r2SCAN+rVV10 gives the reaction Si-CH3 + CH3OH → Si-OCH3 + CH4 of one molecule with one Si-CH3 bond in hydrogenated amorphous silicon carbonitride (SiCN:H) with 39% H (modelled as Si36N22C28H54) (at one 1.87 Å bond picked for a low transition state, with the attacked Si bonded to 2 N and 2 C, and the leaving C to 3 H and 1 Si at angles of 109°, 110° and 114° to the bond, in the product) (remark: the glass is a bond-switching model) a QTAIM charge of the attacked Si center of 3.02 e and a Bader charge q of the O from the incoming molecule of -1.39 e. r2SCAN+rVV10 predicts that the reaction Si-O + H2O → Si-OH + H-O of one molecule with one Si-O bond in organosilicate glass (SiCOH) with two methyl groups to three Si (modelled as Si27C18O45H54) (at one 1.64 Å bond picked for a low product, with the attacked Si bonded to 3 O and 1 C, and the leaving O to 2 Si at an angle of 140° to the bond, with the molecule beside it, before it reacts) (remark: the glass is a bond-switching model) has a QTAIM charge of the attacked Si center of 3.16 e, a net atomic charge of the leaving O from Bader analysis of -1.65 e, a Bader charge q of the O from the incoming molecule of -1.23 e and an atoms-in-molecules (AIM) net charge of the transferred hydrogen of 0.61 e.